Computed values

Crystal & Symmetry & System & Functional & Smallest-magnitude principal value of the ¹⁷O hyperfine tensor [MHz] & ¹⁷O HFC principal value Aii (second largest in magnitude) [MHz] & Oxygen-17 hyperfine interaction tensor eigenvalue farthest from zero [MHz] & Core-polarization contribution to the ¹⁷O isotropic hyperfine coupling constant [MHz] \\
\hline
alpha-quartz SiO2 & P3_221, #154 & complex of Al substituting for Si and C substituting for Si, charge 0, spin 1/2, about C1 symmetry, nucleus: O with 1 Si at 1.66 Å, with the most spin & HSE06 & 95.2 & 96.8 & -309 & 113 \\